DFT results

Task: estimate the r²SCAN result for HfTa2MoC3 [Cm].
Answer: DOS within ~0.4 eV of EF 0.253 states/eV per atom

Task: estimate the HSE result for the point defect V(Se)× (site 2 of 3) in Y6CSe5 [C2/m] (36-atom cell, from the pure elements) (remark: doubtful: it includes the strain energy of another functional's geometry).
Answer: formation enthalpy 4.39 eV

Q: What does r²SCAN give for the point defect Zn(Cu) in MgNi2Cu3 intermetallic [C2/m] (1 in 18)?
A: The DOS within ~0.4 eV of EF is 0.599 states/eV per atom.

Task: estimate the PET-OMat-S (machine-learned potential) result for La4SbSe2S [Imma].
Answer: polycrystalline shear modulus in the Voigt-Reuss-Hill approximation 30.09 GPa, Young's modulus E in the Hill approximation 78.08 GPa, VRH Poisson's ratio 0.297, longitudinal sound speed in the polycrystalline material 4.128 km/s, S-wave velocity of the polycrystalline material 2.217 km/s and Debye temperature ΘD from the average sound velocity 238.8 K

Task: estimate the GGA-PBEsol result for Cr3MnO8 [Cm].
Answer: Debye temperature ΘD from the average sound velocity 617.9 K

Q: What does GGA-PBEsol give for the (010) surface of Ta3Nb2C5 [Immm] (6.7 Å film)?
A: The theoretical band-gap energy is 0.00 eV.

Task: estimate the HSE result for Mg6Te5Se [C2/m].
Answer: polycrystalline shear modulus in the Voigt-Reuss-Hill approximation 34.76 GPa, Young's modulus E in the Hill approximation 85.37 GPa, energy of mixing ΔE_mix (reference states: MgSe and MgTe, both in space group Fm-3m) 14.26 meV atom⁻¹, VRH Poisson's ratio 0.228, longitudinal sound speed in the polycrystalline material 4.555 km/s and S-wave velocity of the polycrystalline material 2.704 km/s

Task: estimate the GGA-PBEsol result for the (110) surface of Y3Ru2Ni [P4/mmm] (9.5 Å film).
Answer: work function φ 3.60 eV

Task: estimate the GGA-PBEsol result for MgY2Ni9 intermetallic [C2/m].
Answer: lattice constant a 8.393 Å, cell length b 4.846 Å and unit cell dimension c 8.433 Å

Task: estimate the BEEF-vdW result for the (110) surface plane of titanium tantalum niobium carbide TiTa2NbC4 [P4mm] (11.0 Å film).
Answer: work function φ 3.84 eV

In experiments on bulk Ca3N2 (α, anti-bixbyite, Ia-3), the band gap is 1.55 eV.
Task: estimate the HSE12s result for the (100) surface plane of calcium nitride Ca3N2 [C2/m] (12.1 Å film).
Answer: theoretical band-gap energy 1.09 eV

Task: estimate the GGA-PBEsol result for the (001) surface of CoPTe [P21/c] (11.5 Å film).
Answer: work function φ 4.72 eV